DFT-r2SCAN gives SrSiO4H2 (P2_12_12_1) a volumetric mass density of 3.47 g/cm^3, a decomposition energy (negative if stable) of -3 meV per atom and a cohesive energy (E_coh) of 5.23 eV/atom.

DFT-r2SCAN gives chalcopyrite-type CuPN2 a volumetric mass density of 5.33 g/cm^3, a decomposition energy (negative if stable) of 11 meV per atom and a cohesive energy (E_coh) of 4.48 eV/atom.

DFT-HSE06 gives ScCoO3 perovskite a calculated energy band gap of 3.4 eV.

DFT-r2SCAN gives Nb3Ti5B8C4 (R-3m) a total magnetic moment per atom of 0.0 μB per atom.

HSE06 with spin-orbit coupling where it matters, averaged at 300 K, over all directions predicts that Mg2ZnBeTe4 (Pc) has a ⟨mh*⟩ (HSE06) of 0.75 m₀.

r2SCAN+U gives the neutral V_O defect in Mo4WFe5Sr10O30 (P-1) a M_tot(with vacancy) − M_tot(pristine) of -2 μ_B.

RPBE gives a (1 1 0)-oriented surface of Zn3Ti3C (Fd-3m) an E_ads(Cl) from RPBE of -2.46 eV, an OH adsorption energy (RPBE) of -2.01 eV and a DFT-RPBE adsorption energy of atomic chlorine minus that of OH of -0.45 eV.

r2SCAN+rVV10 gives Mo2Tl3CsO8 (P-3m1) a total magnetic moment per atom of 0.0 μB per atom.

DFT-r2SCAN gives AcP (actinium phosphide) (Fm-3m) a volumetric mass density of 6.83 g/cm^3, a decomposition energy (negative if stable) of -247 meV per atom and a cohesive energy (E_coh) of 5.22 eV/atom.

DFT-r2SCAN predicts that Ag2Sr2O5 (P4_2/m) has a mean atomic volume of 15 Å³ per atom.

r2SCAN, at 300 K with vibrations predicts that Mg6CoO7 (R-3) has an equilibrium volume at 300 K (r2SCAN + phonons) of 9.47 Å³ per atom.

r2SCAN+U predicts that FeAs2O4 (P4_2/mbc) has a mean atomic volume of 15 Å³ per atom.